Simulation summary

| compound | space group | system | theory | remark | result |
|---|---|---|---|---|---|
| polar orthorhombic HfO2 (space group 29) with cation-site Ca at 6.25% and compensating O vacancies on 3.12% of the O sublattice | - | (001) film with ε_xx = ε_yy = +2% in the film plane, one quasirandom Hf30Ca2O62 supercell, monodomain, index 1 for the long axis, index 3 for the polarization direction relative to fluorite | r²SCAN+rVV10 | not checked against measurements | piezoelectric constant e33 -1.80 C/m²; piezoelectric constant e31 -2.53 C/m²; piezoelectric constant e32 -1.79 C/m²; piezoelectric constant e15 -0.54 C/m²; piezoelectric constant e24 0.33 C/m² |
| amorphous mixed oxide of indium, gallium and zinc in the atomic proportions 2:1:2 | - | O atom (neighbours Ga at 1.86 Å (which has 4 O), Zn at 1.88 Å (4 O), In at 2.10 Å (5 O)), pristine, quenched model 2, 1 eV broadening, energies calibrated against the measured ZnO peak | LAK with a full core hole on r²SCAN geometries | not checked against measurements; a learned potential made the glass | peak cross-section of the O K-edge absorption (1st of 3 peaks) 1.11 Mb; peak cross-section of the O K-edge absorption (2nd of 3 peaks) 1.11 Mb; peak cross-section of the O K-edge absorption (3rd of 3 peaks) 0.54 Mb |
| an O vacancy with added N near the interface of amorphous Al2O3 on amorphous InGa3Zn2O8 | - | 4.9 Å into the amorphous InGa3Zn2O8 from interface 1 | hybrid DFT (HSE06) | one site in one model; shallow levels aren't counted; includes a wider rearrangement of the stack | stable charge with the Fermi level at the VBM of amorphous InGa3Zn2O8 3 e; stable charge with the Fermi level at the CBM of amorphous InGa3Zn2O8 -1 e |
| amorphous In-Ga-Zn oxide (In:Ga:Zn = 2:1:3) | - | In atom (bonded to 5 O; 2.84 Å from the defect) at interstitial H (charge -1; as a hydroxyl; nearest metals In at 2.5 Å, Zn at 2.7 Å, In at 2.8 Å, In at 2.8 Å and In at 3.1 Å) | HSE06 on r²SCAN geometries | such values missed their lab check, which had only other elements; a learned potential made the glass; it may ionize in a larger cell; metals trap two of the electrons, and in HSE06 such forms are almost never as stable as charge +1; includes a lasting rearrangement of the glass | quadrupole coupling C_Q of ¹¹⁵In 148 MHz |
| gaseous B(SH)2⁻ | - | singlet, anion of: bis(sulfanyl)boron | ωB97X-D3(BJ) | - | B-S distance (center to ligand) 1.805 Å; S-B-S angle 114 degrees |
| Σ9 (111)/(-1-15)[1-10] asymmetric tilt grain boundary in rock-salt TiN | - | - | DFT (r2SCAN) | not checked against measurements | work of cleaving the perfect crystal on the boundary's planes 5.78 J/m² |
| cubic rocksalt (B1) GaN with magnesium and hafnium substituting 12.5% and 12.5% of the cations, respectively | - | zero pressure, one Ga36Mg6Hf6N48 SQS | r²SCAN+rVV10 | not checked against measurements | lattice constant a 4.280 Å |
| bare copper(111) | - | inhibitor layer of 1,3-diisopropylimidazol-2-ylidene (bound by IiPr → IiPr*), supercell area of 1.48 nm² | RPBE//r²SCAN+rVV10 | r2SCAN+rVV10 missed its lab check on layers' densities and losses | reaction energy per added molecule (from 0 to 0.7 per nm²) -0.34 eV; reaction energy per added molecule (from 0.7 to 1.3 per nm²) 0.11 eV; reaction energy per added molecule (from 1.3 to 2 per nm²) 3.08 eV |
| SiBr2I on tetragonal MoSi2(112) with Si termination | - | - | rev-vdW-DF2 | - | net Bader charge on the adsorbate -0.29 e; work function change on adsorption (one adsorbate per 1.24 nm²) 0.37 eV; highest harmonic wavenumber of the adsorbate 424 cm-1 |
| AlN | - | gold-for-aluminum substitution, q = -2, without phonon-carrier scattering, orientational average | HSE06 (partly with r²SCAN force constants) + T-matrix and Boltzmann transport | the same calculation in r2SCAN missed its lab check on dopants that give free carriers; the defect's scattering is probably a little low; may not be converged in the phonon mesh; from a small supercell, whose images affect the defect strongly | threshold defect concentration (lowering the lattice thermal conductivity at 300 K by 10%) 2.4e+18 cm⁻³; threshold defect concentration (lowering the lattice thermal conductivity at 300 K by 50%) 4.6e+19 cm⁻³ |
| interstitial H in amorphous In-Ga-Zn oxide (In:Ga:Zn = 5:1:3) | - | mean over sites | HISS | a learned potential made the glass; not checked against measurements; some of its traps are shallow in r2SCAN, and may ionise in a larger cell | energy as a hydroxyl beside two trapped electrons less that as a hydride (charge -1) -0.33 eV |
| amorphous mixed oxide of indium, gallium and zinc in the atomic proportions 5:1:6 | - | O atom (neighbours Zn at 1.94 Å (which has 3 O), In at 2.09 Å (6 O), In at 2.16 Å (6 O); 3.1 Å from the defect) at an O vacancy (charge 0; the missing O was bonded to 1 In, 1 Ga and 1 Zn; nearest metals Zn at 1.5 Å, Ga at 1.7 Å, In at 2.7 Å, Zn at 3.2 Å and Zn at 3.4 Å) | DFT (r2SCAN) | not checked against measurements; a learned potential made the glass; it may ionize in a larger cell; with the core hole its sign may differ | initial-state O 1s binding-energy shift (relative to its element's mean in the defect-free film) -1.03 eV; initial-state O 1s binding-energy shift (relative to the same atom without the defect) -0.55 eV |
| hydrogen-passivated Si0.5Ge0.5(100)-2×1 surface (one H on each dimer atom) | - | surface Si atom (bonded to Si and Ge, and to 2 O of the adsorbate; 0.1 Å above the adsorbate-free surface's top heavy atom) beside reacted H2O2 (split into 2 × OH (on Si)), at a coverage of 0.82/nm² | PBEsol ΔSCF on r²SCAN+rVV10 geometries | one random arrangement of the alloy; other products may be lower | core-level Si 2p3/2 binding energy (from the vacuum level of the adsorbate-free surface, calibrated to one measured line) 105.47 eV; core-level Si 2p3/2 binding-energy shift (relative to the substrate's own line) 1.39 eV |
| amorphous InGaZnO4 quenched at 3 K/ps | - | O atom (bonded to 3 In; 2.21 Å from the defect) at interstitial H (charge +1; as a hydroxyl; nearest metals Zn at 2.4 Å, In at 2.6 Å, In at 2.7 Å, In at 2.8 Å and In at 2.8 Å) | DFT (r2SCAN) | such values missed their lab check; a learned potential made the glass | quadrupole coupling C_Q of ¹⁷O 4.26 MHz; field-gradient asymmetry η 0.31 |
| subsurface B interstitial at the Al-terminated RuAl(100) surface | - | areal boron concentration 1.4 nm⁻², lowest-energy configuration with the atom in the first 2.15 Å below the surface | BEEF-vdW on rescaled rev-vdW-DF2 geometries | the same calculation in rev-vdW-DF2 missed its lab check on pure metals; metastable, as a structure with a displaced host atom lies lower | absorption energy (B taken from gaseous BH3 minus 3/2 H2, negative if exothermic) 0.53 eV; energy relative to B on the surface -0.21 eV |
| IrO2/AlN/IrO2 stack in short circuit ((0001)-oriented wurtzite film, O-terminated (101) electrodes) | - | 8 cation planes thick, rutile IrO2 strained to fit the film, single domain, polarized from bottom to top, with one N moved from the film's outermost layer into the electrode at the bottom interface, one per 50 Å², neutral cell, planes counted from the interface that the polarization points away from | r²SCAN+rVV10 | not checked against measurements; an electrode reconstructed; the vacancy moved or changed its form; the defect is spread over several sites | density of states at the Fermi level in cation plane 1 0.0059 per eV per cation; density of states at the Fermi level in cation plane 2 0.00039 per eV per cation; density of states at the Fermi level in cation plane 3 4.7e-05 per eV per cation; density of states at the Fermi level in cation plane 4 9e-06 per eV per cation; density of states at the Fermi level in cation plane 5 2.6e-05 per eV per cation; density of states at the Fermi level in cation plane 6 0.00023 per eV per cation |
| clean (0001) surface of ruthenium | - | W atom (in Cl3W; bonded to 3 Cl, and to 3 Ru of the surface) of reacted WCl5 (split into Cl3W (on Ru) and 2 × Cl (on Ru)), at a coverage of 0.99/nm² | RPBE ΔSCF on r²SCAN+rVV10 geometries | its lab check passed, but had no case like this; its calibration, in a metal, may not carry over; other products may be lower; less sure for a transition metal in a compound | core-level W 4f7/2 binding energy (from the Fermi level, calibrated to one measured line) 32.00 eV |
| peroxy linkage formed by self-trapped holes (charge state +2) in an amorphous oxide of In and Ga in the atomic ratio 1:5 | - | charge +2, as a peroxide ion, with O bonded to Ga at 1.98 Å, Ga at 2.06 Å, and O bonded to Ga at 1.95 Å, In at 2.23 Å, Ga at 2.29 Å | DFT (r2SCAN) | a learned potential made the glass; the holes would rather be in the valence band | O-O bond length 1.496 Å; highest harmonic wavenumber of the defect's atoms, with the host held 851 cm-1; mean Bader charge of that O -0.71 e |
| SiCl2F2 on tetragonal WSi2(112) with Si termination | - | - | r²SCAN+rVV10//rev-vdW-DF2 | the same calculation in rev-vdW-DF2 missed its lab check | adsorption energy (negative if bound) -0.34 eV; formation energy (against HF(g), SiH4(g), HCl(g) and H2(g)) -4.76 eV |
| a shorted capacitor of wurtzite Al0.67Sc0.33N (0001) between Ti-ended TiN(111) electrodes | - | 8 cation planes thick, ordered alloy with zigzag chains of the rarer cation, rock-salt TiN strained to fit the film, abrupt single-domain model | PBEsol with a finer k-mesh on r²SCAN+rVV10 geometries | the same calculation in r2SCAN+rVV10 missed its lab check; the electrode is strained by up to 5.6%; includes any change in the interface's bonding | change in the electron barrier on polarization switching (pointing away from the electrode minus toward it) -0.97 eV |
| the reaction Ir(EtCp)(cod)* → Ir(cyclo[C(CHCH3)CHCHCHCH])(cod)* + H* on Ir(111) precovered with 5.6 NH per nm² | - | 1.61 nm² cell, cod: 1,5-cyclooctadiene | r²SCAN+rVV10//rev-vdW-DF2 | the same calculation in rev-vdW-DF2 missed its lab check on clean surfaces' barriers; the layer has a lower arrangement that the search missed; the layer rearranges into a lower form than its reference; the search may have missed a lower arrangement of the layer | activation barrier from the adsorbed reactant 1.42 eV; energy of the transition state relative to the gas-phase reactant 0.01 eV |
| CrB-type VB | - | (100)-oriented single crystal, current direction [001], completely diffuse boundary scattering at the surfaces | r²SCAN + a Boltzmann size-effect model | not checked against measurements; its bulk resistivity comes from a calculation that missed its lab check | thin-film resistivity at 295 K (5 nm thick) 19.7 μΩ cm; thin-film resistivity at 295 K (10 nm thick) 14.5 μΩ cm; thin-film resistivity at 295 K (20 nm thick) 11.6 μΩ cm |
| gas-phase reaction MoCpH(CO)3 + H2 → MoH2(CO)3 + CpH | - | - | ωB97M-V//PBE0-D3(BJ) | not checked against measurements | reaction enthalpy at 298 K 322.4 kJ/mol; Gibbs energy of reaction at 298 K and 1 bar 304 kJ/mol; Gibbs energy of reaction at 500 K and 1 bar 292 kJ/mol; Gibbs energy of reaction at 700 K and 1 bar 280 kJ/mol |
| TiSi2 | Fddd | interstitial Si, with a the shortest axis and c the longest | DFT (r2SCAN) | not checked against measurements | effective formation energy (stoichiometric crystal at 300 °C) 2.34 eV |